Ni_3 on OH-covered monoclinic HfO₂(1̄11) (terminal OH: 2.3 nm⁻², bridging OH: 2.3 nm⁻²), unreacted with the surface by rev-vdW-DF2 (remark: the same calculation in r2SCAN+rVV10 missed its lab check; rests on an intact structure that is metastable against reacting with the surface) => heaped or upright minus flat-lying energy difference 0.14 eV
hydrogenated amorphous silicon-carbon alloy (a-SiC:H) with 42 at.% H (model composition Si₄₀C₄₄H₆₀), reaction Si-CH3 + HBr → Si-Br + CH4 of one molecule with one Si-CH3 bond, at one 1.87 Å bond picked for a low transition state, with the attacked Si bonded to 1 H and 3 C, and the leaving C to 3 H and 1 Si at angles of 107°, 112° and 114° to the bond by r²SCAN+rVV10 (remark: barely checked against measurements; the glass is a bond-switching model; probably about 0.2 eV too low, to judge by coupled cluster on molecules; a higher saddle may lie on the way) => TS energy (relative to the isolated molecule and bare glass) 0.75 eV, energy barrier relative to the most stable pre-reaction complex at the bond 0.69 eV
cubic NiSi₂ (nickel disilicide) in Fm3̄m, molybdenum diffusion via vacancies, on Ni's site, paired with a vacancy of Ni, rich limits set by the pure elements or spontaneous vacancies, ignoring other compounds by optB86b-vdW on r²SCAN geometries (remark: the same calculation in r2SCAN missed its lab check; an upper bound; diffusion in real samples may be far faster) => diffusion activation energy at the equilibrium vacancy concentration under Ni-rich conditions 4.77 eV, diffusion activation energy at the equilibrium vacancy concentration under Si-rich conditions 3.79 eV
amorphous SiO₂ surface at a coverage of 4.1 OH per nm², O atom (in C2H7O2Si; bonded to H and Si; donating an H bond to O) of the adsorbed product of the step O-SiMe(OMe)2* + H2O → O-SiMe(OH)(OMe)* + MeOH (earlier: SiMe(OMe)3 binds at O-H and loses OMe as MeOH), coverage 0.69 per nm² by r²SCAN on r²SCAN+rVV10 geometries (remark: one small patch, and a learned potential made the glass; the surface is metastable, as it has a lower form; the product may have lower forms) => initial-state Bader charge of O (no core hole) -1.69 e, Bader charge of O with the core hole (hole charge included) -1.03 e, increase in the adsorbate's Bader electron population with the core hole (an overestimate of the charge transfer) 0.12
Ru in P63/mmc, ordered alloy with Re on 1 of 16 Ru sites, neutral Ru15Re cell of symmetry P-6m2, in tension along [0001], other stresses relaxed by PBEsol (remark: not checked against measurements; earlier instabilities weren't tested; the pure host has one before its peak; too small to tell from the k-mesh's error) => solute-induced relative change in the host's ideal strength in tension 1.4 %
oxygen vacancy (V_O) in the vicinity of the HfSiO₄/Si(001) interface, 7.1 Å into the amorphous HfSiO4 from interface 1, the upper (001) face of Si against HfSiO4, at a site bonded to 2 Hf + 1 Si by HISS (remark: one site in one model; a nearby site is lower; a lower state of another sort isn't counted; not converged with the cell's size; a lower structure may be missing; the same calculation in HSE06 missed its lab check) => effective electron correlation energy, U_eff, of the defect in charge state +1 -1.73 eV
SrF₂(111) surface, reaction Sr(NH3)* + 2 F* → Sr vacancy + SrF2(NH3)(g) at a top Sr atom (originally bonded to 7 F), 1.29 nm² cell by RPBE//r²SCAN+rVV10 (remark: not checked against measurements) => desorption energy (E_des) of the etch product 4.67 eV
the aqueous reaction H2O2 + Ge(OH)(OGeOH) → Ge(OH)(OOH) + Ge(OH)2, undissociated molecules at 1 mol/L in pure water, no explicit solvent by r²SCAN-D4/SMD//B3LYP-D4 (remark: checked against only a few measurements) => reaction Gibbs energy ΔrG at 25 °C -2.1 kJ mol⁻¹
a Ga dangling bond (backed by three N) with added SH near the interface of SiO2 on the polar faces of GaN, 0.6 Å into the GaN from interface 1, the Ga face, (0001), of GaN against SiO2 by r2SCAN (remark: one site in one model; shallow levels aren't counted; a lower structure may be missing; the passivant also bonds to other atoms; a nearby site is lower; a lower state of another sort isn't counted; its depth differs with its charge) => lowest-energy charge state with the Fermi level at the GaN valence band edge 2 e, stable charge state at the CBM of GaN 0.00 e
the transition state of the gas-phase silylation Ru(Me-amd)2(CO)2 + SiH2Cl2 → Ru(Me-amd)(SiHCl2)(CO)2 + HMe-amd, singlet path; HMe-amd: N,N'-dimethylacetamidine, Me-amd: N,N'-dimethylacetamidinate by ωB97X-D3(BJ) => forming H–N bond length 1.85 Å, Mayer bond order of the incipient H···N bond 0.03
C54-TiSi₂(001), restructured from the clean surface, after adsorbing 15.3 O per nm², removal of one surface atom as Ti(g), 1.57 nm² cell by RPBE//r²SCAN+rVV10 (remark: not checked against measurements; a rebuilt layer, which a real surface needn't reach; an upper bound) => removal energy at the easiest site found, with any ligands taken from the surface 6.45 eV
underdense amorphous InGaZnO₄ of density 5.53 g/cm³, O atom (bonded to 1 In, 2 Ga and 1 Zn; 2.90 Å from the defect) at two interstitial H from a split H2 (charge 0; as one H on metal and a hydroxyl; the metals nearest to either H are Zn at 1.6 Å, Ga at 2.4 Å, Zn at 2.5 Å, Ga at 2.6 Å and Zn at 2.7 Å) by r2SCAN (remark: not checked against measurements; a learned potential made the glass; with the core hole its sign may differ) => ΔEB(O 1s, initial state) with respect to the pristine-film O average -0.06 eV, defect-induced initial-state shift in the O 1s binding energy of the same atom 0.38 eV
Si-Ge bond oxidation in SiGe (modeled as a Si(GeH₃)(OH)F-GeH₃ cluster) by peracetic acid (PAA) in aqueous solution, 3 further explicit waters, etchant at 1 mol/L, multistep oxidation by PBE0-D3(BJ)/SMD//B3LYP-D4 (remark: this method missed its lab check; the change with temperature is unreliable; ωB97M-V's barriers for Ge and SiGe are far above those from measured etch rates) => per-bond log10 TST rate (rate in s⁻¹) for 1 M etchant at T = 80 °C 3.1
a shorted capacitor of wurtzite Al0.67Sc0.33N (0001) between Mo(110) electrodes, 8 cation planes thick, ordered alloy with zigzag chains of the rarer cation, bcc Mo strained to fit the film, abrupt single-domain model, with 1/3 H added for each outermost cation at its top interface, polarized away from the top interface by r²SCAN+rVV10 (remark: the same calculation in HSE06 missed its lab check) => electron Schottky barrier height with polarization pointing away from the interface 1.09 eV, n-type SBH (polarization into the interface) 1.41 eV, hole Schottky barrier height with polarization pointing away from the interface 2.22 eV, Schottky barrier for holes ΦBp (P toward the contact) 1.90 eV
oxygen vacancy in 3:1:2 amorphous In-Mg-Zn oxide (In:Mg:Zn cation ratio), 11 sampled sites that can trap electrons, Fermi level at the conduction band minimum by DD-PBE0 (remark: a learned potential made the glass; not checked against measurements) => fraction of sites with stable charge state +2 55 %, fraction of sites with stable charge state 0 45 %
Ru2Al3 in I4/mmm, Ag on Ru's site by r2SCAN => Bader charge on Ag -1.32 e, Ag magnetic moment 0 Bohr magnetons, trace of the relaxation volume tensor 4.8 Å3, minimum Ag-Al distance 2.64 Å, minimum Ag-Ru distance 2.91 Å